compound & symmetry & case & method & remark & ΔE_sub [eV] \\
\hline
dolomite-type BaB2TiO6 & R-3, #148 & Zr incorporated on the Ti sublattice, 1 out of 4 & AM05 & doubtful: it includes the strain energy of another functional's geometry & -1.1 \\